Simulation summary

LiHfW3S8 (P63/mmc)
functional: r²SCAN
bulk modulus K: 50 GPa

Sc₂Ni₂Sn (P4/mbm, tetragonal)
functional: r²SCAN
bulk modulus K: 112 GPa

Ga3BO6 (Pnma)
functional: r²SCAN+rVV10
bulk modulus K: 219 GPa

Ce₃Ni₃Sb₄ (I4̄3d, cubic)
functional: r²SCAN+rVV10
bulk modulus K: 101 GPa

Ni8SiSe15 (Cm)
functional: r²SCAN
bulk modulus K: 80 GPa

ordered CsTe₀.₇₅Se₀.₂₅ (P2/m, monoclinic)
functional: r²SCAN+rVV10
bulk modulus K: 16 GPa

Ni₃In₂Sb (Cmcm, orthorhombic)
functional: r²SCAN
bulk modulus K: 117 GPa

Zr6Ga2C (P21/c)
functional: r²SCAN
bulk modulus K: 107 GPa

Mn7Pd9 (I4/mmm)
functional: r²SCAN
bulk modulus K: 146 GPa

Li2Pt2Ti2O9 (P-3c1)
functional: r²SCAN
bulk modulus K: 123 GPa

Ti₅Ag₄ (I4/mmm, tetragonal)
functional: r²SCAN
bulk modulus K: 113 GPa

Ti2WMoC4 (P63mc)
functional: r²SCAN
bulk modulus K: 323 GPa

NaLiCdGeO₄ (Pc, monoclinic)
functional: r²SCAN
bulk modulus K: 77 GPa

osarsite (OsAsS) (P2₁/c, monoclinic)
functional: r²SCAN
bulk modulus K: 184 GPa

Na8Mg2In4SnGeTeSe4S11 (P1)
functional: r²SCAN
bulk modulus K: 47 GPa

Ca₃Fe₂Si₃O₁₂ (Ia3̄d, cubic)
functional: r²SCAN+U+rVV10
bulk modulus K: 160 GPa
experiment: bulk modulus = 159 GPa (garnet, 300 K, natural sample, K' fixed at 4, high-pressure compression)

Ti₇MoN₈ (Cmmm, orthorhombic)
functional: r²SCAN
bulk modulus K: 303 GPa

Lu₄AuTa₁₁O₃₆ (P1̄, triclinic)
functional: r²SCAN
bulk modulus K: 154 GPa

SrSi₄O₉ (Ima2, orthorhombic)
functional: r²SCAN
bulk modulus K: 67 GPa

Sc₇IrBr₁₂ (R3̄, rhombohedral)
functional: r²SCAN+rVV10
bulk modulus K: 27 GPa

Sc₂Mg₇Sn (P4/mmm, tetragonal)
functional: r²SCAN
bulk modulus K: 46 GPa

WTeSe (P21/m)
functional: r²SCAN+rVV10
bulk modulus K: 45 GPa

OsInGa₂ (P4̄2₁m, tetragonal)
functional: r²SCAN+rVV10
bulk modulus K: 129 GPa

Rb₂Sb₄O₁₁ (C2/m, monoclinic)
functional: r²SCAN
bulk modulus K: 83 GPa